CuAu3In8 in No. 89
functional: PBEsol
cell volume per atom: 21.0 A^3/atom

SnGe11 in R3, Si substituting for Sn, 1 in 4
functional: r2SCAN
ΔE_sub: -0.14 eV

Cs2LiBi in No. 63
functional: PBE0-1/3
calculated maximum bandgap in the neighbourhood of the Fermi energy: 2.165 eV
calculated HOMO-LUMO energy gap ΔEHL: 2.165 eV

(111)-oriented Sc6In2O surface in No. 225, 5.1 Å thick
functional: PBEsol
D(E) averaged from about 0.2 eV below to about 0.2 eV above EF: 1.367 states/eV per atom

Li2UN2 in P-3m1, (10-11) surface, 10.5 Å film
functional: SCAN+rVV10
D(E) averaged from about 0.2 eV below to about 0.2 eV above EF: 0.744 states/eV per atom
spin polarization near EF: 99.94 %
largest on-site spin moment: 1.927 μB

Sr2TaO4 in No. 139, neutral Ta_i center, 35-atom supercell
functional: N12
remark: doubtful: the average over energy may be far from the value at the Fermi level itself, and can even change the other way
D(E) averaged from about 0.4 eV below to about 0.4 eV above EF: 0.199 states/eV per atom

TlCr5Se8 in C2/m, neutral Se-on-Cr antisite (site 1 of 3), 28-atom cell
functional: PBEsol
remark: doubtful: it relaxed to a cell whose proportions differ from the given one's by over 8%
net μ_spin per cell: 28 μB
largest on-site spin moment: 2.946 μB

Pd2SnSe3 in P-3, neutral Pd vacancy (next to 4 Se and 2 Sn), 36-atom cell, from the pure elements
functional: LDA
remark: doubtful: it includes the strain energy of another functional's geometry
ΔEf: 1.23 eV